DFT results

| crystal | symmetry | system | functional | remark | calculated band gap Eg [eV] |
|---|---|---|---|---|---|
| rhombohedral Ca3SiO5 | R3m | +0.5% uniaxial strain along [0001] | M06-2X | - | 7.08 |
| trigonal SnAs₄Se₇ | P-3m1, #164 | - | HSE06 hybrid DFT | - | 0.48 |
| Mg2AsN3 | Cmc21 | - | rMGGAC | - | 3.62 |
| orthorhombic magnesium cadmium selenide (MgCdSe₂) | Pmc2₁, #26 | - | HSE06 hybrid DFT | - | 2.53 |
| orthorhombic NaSbS₃ | Cmc2₁, #36 | - | HSE06+D3(BJ) | doubtful | 0.51 |
| Zr2P | P4/nmm | - | HSE06 hybrid DFT | - | 0.00 |
| orthorhombic Ga₂Al₂As₃Bi | Fmm2, #42 | - | GGA-PBEsol | - | 0.29 |
| monoclinic intermetallic Ru₂Ni₃ | C2/m, #12 | - | HSEsol | - | 0.00 |
| orthorhombic intermetallic Nb₂TiMo | Cmm2, #35 | - | GGA-PBEsol | - | 0.00 |
| trigonal rubidium lithium silver telluride (RbLiAg₂Te₂) | P-3m1, #164 | - | B1WC | - | 1.53 |
| orthorhombic KRbCl₂F₂ | Cmcm, #63 | - | HSE03 | - | 4.37 |
| orthorhombic PdPtAu₂Cu₂In₂ | C222, #21 | - | HSE06 hybrid DFT | - | 0.00 |
| hexagonal Nb₅As₂P₃ | P-6m2, #187 | - | HSE06 hybrid DFT | - | 0.00 |
| cubic NaCa₄B₃N₆ | Im-3m, #229 | - | SG4 | - | 1.99 |
| tetragonal ZrGeO₄ | I4₁/a, #88 | (100) in-plane biaxial strain of -1.6% | r2SCAN meta-GGA | - | 4.59 |
| hexagonal Hg₃SeTe₂ | P6₃mc, #186 | - | SOGGA | - | 0.00 |
| tetragonal Mg₅Se₂Te₃ | I-4m2, #119 | +1.6% axial strain along [001] at fixed cross-section | HSE06 hybrid DFT | - | 2.95 |
| trigonal cesium indium tungsten oxide (CsInW₂O₈) | P-3m1, #164 | - | evGW0@r²SCAN | - | 7.08 |
| tetragonal Al₄NSb₃ | I-42m, #121 | - | HSE06 hybrid DFT | - | 0.57 |
| Pd2In3 | P-3m1 | +1.2% uniaxial strain along [0001] | BLYP | - | 0.00 |
| cubic cesium barium strontium fluoride (Cs₂BaSrF₆) | Fm-3m, #225 | - | TPSS | - | 6.32 |
| Sr2MnO2Cl2 | I4/mmm | - | r2SCAN meta-GGA | - | 0.15 |
| orthorhombic barium lead fluoride (Ba₂PbF₆) | Immm, #71 | (010) in-plane biaxial strain of +0.8% | DFT-LDA | - | 4.71 |
| rhombohedral LiLaNCl | R3m, #160 | - | r²SCAN0 | - | 4.20 |